[r²SCAN] tetragonal perovskite TiBaO₃, under uniaxial strain of +1.6% in the [001] direction, other dimensions fixed (remark: doubtful): mean electron effective mass = 0.72 electron masses [experimental value: unstrained TiBaO3 (P4mm): electron mass = 6.5 m_e]
[GGA-PBEsol] TiHfPb₂O₆ (R3m): formation energy = -2.53 eV per atom